Simulation summary

r2SCAN+rVV10 with HSE06 band edges run on Hf-terminated orthorhombic perovskite-structured SrHfO3 (010)/Cu (111) interface finished: n-type SBH = 2.67 eV
r2SCAN+rVV10 with HSE06 band edges run on Pt (111) on GaF3 (0001) (remark: this method failed a lab check: a barrier's change between two metals on one substrate) finished: n-type SBH = 3.02 eV, p-type SBH = 4.74 eV
r2SCAN+rVV10 with HSE06 band edges run on Al2O3 (100) (β-gallia type)/Zn (0001) interface finished: n-type SBH = 2.62 eV
r2SCAN+rVV10 with HSE06 band edges run on AlB2 (10-11) on Sr2Nb2O7 (010) (remark: this method failed a lab check: a barrier's change between two metals on one substrate) finished: n-type SBH = 0.0241 eV, p-type SBH = 4.03 eV
r2SCAN+rVV10 with HSE06 band edges run on GdSb (100) on SrMg2N2 (0001) (remark: this method failed a lab check: a barrier's change between two metals on one substrate; 4f levels left out) finished: n-type SBH = 1.20 eV, p-type SBH = 1.75 eV
r2SCAN+rVV10 with HSE06 band edges run on P63/mmc Re(0001) on P42/mnm GeO2(100), fit 3 (remark: this method failed a lab check: a barrier's change between two metals on one substrate) finished: n-type SBH = 0.102 eV, p-type SBH = 3.65 eV
r2SCAN with HSE06 band edges run on Zr3Si2 contact on Si (111) finished: n-type SBH = 0.452 eV, p-type SBH = 0.667 eV
r2SCAN+rVV10 with HSE06 band edges run on Pt (110) on cubic La2O3 (110) (remark: this method failed a lab check: a barrier's change between two metals on one substrate) finished: n-type SBH = 2.19 eV, p-type SBH = 2.72 eV
r2SCAN with HSE06 band edges run on Yb3Ge5 contact on InGaP2 (110) (remark: this method failed a lab check: a barrier's change between two contacts on one III–V crystal; this method failed a lab check: a barrier's change between two nitrides or other such compounds on Si or Ge) finished: n-type SBH = 0.818 eV, p-type SBH = 0.915 eV
r2SCAN+rVV10 with HSE06 band edges run on Fm-3m PaAs(100) on P-4m2 Ga2AsP(001) [zincblende (100)] (remark: this method failed a lab check: a barrier's change between two metals on one substrate) finished: n-type SBH = 1.08 eV, p-type SBH = 0.675 eV
r2SCAN with HSE06 band edges run on LaSi2 on BeTe(110) (remark: this method failed a lab check: a barrier's change between two contacts on one III–V crystal; this method failed a lab check: a barrier's change between two nitrides or other such compounds on Si or Ge) finished: n-type SBH = 1.59 eV, p-type SBH = 0.819 eV
r2SCAN with HSE06 band edges run on Au contact on InGaAs2 (110) (remark: this method failed a lab check: a barrier's change between two contacts on one III–V crystal; this method failed a lab check: a barrier's change between two nitrides or other such compounds on Si or Ge) finished: n-type SBH = 0.174 eV, p-type SBH = 0.345 eV
r2SCAN+rVV10 with HSE06 band edges run on Tc (0001) on Al2Ge2O7 (110), fit 2 (remark: this method failed a lab check: a barrier's change between two metals on one substrate) finished: n-type SBH = 1.30 eV, p-type SBH = 4.36 eV
r2SCAN+rVV10 with HSE06 band edges run on V3Sn (100) on GeS (001) (remark: this method failed a lab check: a barrier's change between two metals on one substrate) finished: n-type SBH = 1.27 eV, p-type SBH = 0.416 eV
r2SCAN+rVV10 with HSE06 band edges run on CoGa3 (001) on cubic CdSe (100) (remark: this method failed a lab check: a barrier's change between two metals on one substrate) finished: n-type SBH = 0.504 eV, p-type SBH = 0.887 eV
r2SCAN+rVV10 with HSE06 band edges run on Ag (100) on AgInO2 (01-12) (remark: this method failed a lab check: a barrier's change between two metals on one substrate) finished: n-type SBH = 0.0172 eV, p-type SBH = 1.60 eV
r2SCAN+rVV10 with HSE06 band edges run on HoRh (110) on RbCl (100), fit 2 (remark: this method failed a lab check: a barrier's change between two metals on one substrate; 4f levels left out) finished: n-type SBH = 1.02 eV, p-type SBH = 5.27 eV
r2SCAN with HSE06 band edges run on Ti2AlC contact on Si (110) (remark: this method failed a lab check: a barrier's change between two nitrides or other such compounds on Si or Ge) finished: n-type SBH = 0.348 eV, p-type SBH = 0.771 eV
r2SCAN+rVV10 with HSE06 band edges run on Ti-terminated tetragonal perovskite-structured PbTiO3 (100)/Ru (0001) interface finished: n-type SBH = 0.840 eV
r2SCAN+rVV10 with HSE06 band edges run on Mg (10-10) on ScAlCO (01-12) (remark: this method failed a lab check: a barrier's change between two metals on one substrate) finished: n-type SBH = 0.297 eV, p-type SBH = 0.872 eV
r2SCAN+rVV10 with HSE06 band edges run on TiN (100) on RuP2 (101) (remark: this method failed a lab check: a barrier's change between two metals on one substrate) finished: n-type SBH = 0.0270 eV, p-type SBH = 1.02 eV
r2SCAN+rVV10 with HSE06 band edges run on In (001)–WS2 monolayer interface (remark: this method failed a lab check: a barrier's change between two contacts, against spectra) finished: n-type SBH = 0.492 eV, p-type SBH = 1.57 eV
r2SCAN+rVV10 with HSE06 band edges run on Na (110) on KErS2 (10-14) (remark: this method failed a lab check: a barrier's change between two metals on one substrate; 4f levels left out) finished: n-type SBH = 0.207 eV, p-type SBH = 2.99 eV
r2SCAN+rVV10 with HSE06 band edges run on Al (111) on Al2Ge2O7 (11-1), fit 2 (remark: this method failed a lab check: a barrier's change between two metals on one substrate) finished: n-type SBH = 0.565 eV, p-type SBH = 5.09 eV
r2SCAN+rVV10 with HSE06 band edges run on HfB2 (10-11) on rhombohedral Ga2O3 (0001) (remark: this method failed a lab check: a barrier's change between two metals on one substrate) finished: n-type SBH = 0.819 eV, p-type SBH = 3.82 eV
r2SCAN+rVV10 with HSE06 band edges run on TaC (100) on Bi2Al4O9 (010) (remark: this method failed a lab check: a barrier's change between two metals on one substrate) finished: n-type SBH = 0.770 eV, p-type SBH = 3.09 eV
r2SCAN+rVV10 with HSE06 band edges run on I41/amd Sn(100) on I-42d ZnGeAs2(101) (remark: this method failed a lab check: a barrier's change between two metals on one substrate) finished: n-type SBH = 0.965 eV, p-type SBH = 0.0559 eV
r2SCAN+rVV10 with HSE06 band edges run on rock salt-structured CaO (001)/TiAl (101) interface finished: n-type SBH = 1.46 eV
r2SCAN+rVV10 with HSE06 band edges run on SrPd2 (100) on Cu2HgSiTe4 (001) (remark: this method failed a lab check: a barrier's change between two metals on one substrate) finished: n-type SBH = 0.358 eV, p-type SBH = 0.336 eV
r2SCAN+rVV10 with HSE06 band edges run on Na (100) on BPO4 (100) (remark: this method failed a lab check: a barrier's change between two metals on one substrate) finished: n-type SBH = 1.88 eV, p-type SBH = 7.76 eV
r2SCAN+rVV10 with HSE06 band edges run on P4/mmm FePt(001) on F-43m SiGe(110) (remark: this method failed a lab check: a barrier's change between two metals on one substrate) finished: n-type SBH = 0.773 eV, p-type SBH = 0.235 eV
r2SCAN+rVV10 with HSE06 band edges run on LaCd (111) on CaMg2Bi2 (0001) (remark: this method failed a lab check: a barrier's change between two metals on one substrate) finished: n-type SBH = 0.387 eV